Within DFT-HSE06, substitutional La on the Hf site complexed with substitutional Y on the Hf site (La_Hf–Y_Hf) in baddeleyite-type HfO2 (charge -1, spin 1/2, about C1 symmetry, nucleus: Hf with 7 O at 2.03 to 2.30 Å, 4.0 Å from the atom with the most spin) (remark: this charge is never the stable one) is found to have a Voronoi spin population of the atom of 0.006 electrons, an integrated p spin density inside the atomic PAW sphere of 0.002 electrons and a d-orbital spin population in the atom's PAW sphere of 0.003 electrons.
Within DD-PBE0 on HSE06 geometries, substitutional Sc on the Si site complexed with antisite Si on the C sublattice (Sc_Si–Si_C) in 4H-SiC (4H polytype, charge 0, spin 1/2, on the quasi-cubic site of C and the quasi-cubic site of Si, about C3v symmetry, nucleus: Si with 3 Si at 2.17 to 2.18 Å and 1 Sc at 2.53 Å, part of the defect and with the most spin) is found to have a Voronoi spin population of the atom of 0.453 electrons.